Computed values

bare RuAl(110), surface Ru atom (bonded to 6 Al and 4 Ru, and to 2 I and Ti of the adsorbate; 0.4 Å above the adsorbate-free surface's top heavy atom) beside intact adsorbed TiI4, coverage 1.00 per nm² | PBEsol ΔSCF on r²SCAN+rVV10 geometries (remark: its lab check passed, but had no case like this; partly dissociated, with a bond stretched by over 18%; its calibration, in a metal, may not carry over; at best metastable, as a reacted form is lower) | core-level Ru 3d5/2 binding energy (from the Fermi level, calibrated to one measured line) 279.06 eV
Ru(0001) with a quarter monolayer of atomic oxygen adsorbed at hcp hollows in a (2×2) arrangement, surface Ru atom (bonded to 9 Ru, and to O of the adsorbate; 1.1 Å below the adsorbate-free surface's top heavy atom) beside intact adsorbed AlMe2(OiPr), coverage 0.99 × 10¹⁴ cm⁻² | r²SCAN ΔSCF on r²SCAN+rVV10 geometries (remark: its lab check passed, but had no case like this) | core-level Ru 3d5/2 binding energy (from the Fermi level, calibrated to one measured line) 279.75 eV | core-level Ru 3d5/2 binding-energy shift (relative to the substrate's own line) -0.24 eV | initial-state part of the Ru 3d5/2 shift (relative to the substrate's own line) -0.18 eV | final-state (screening) part of the Ru 3d5/2 shift (relative to the substrate's own line) -0.06 eV